{"formula": "H2O2/Ni(111), clean surface", "case": "intact molecule, surface coverage 1.20 nm^-2", "xc": "r²SCAN+rVV10", "remark": "at best metastable, as a reacted form is lower in r2SCAN+rVV10", "length of the shortest adsorbate-to-surface O-Ni bond [angstrom]": 2.06, "largest adsorption-induced change in O-H bond length [angstrom]": 0.020, "largest change in O-O bond length on adsorption [angstrom]": 0.017}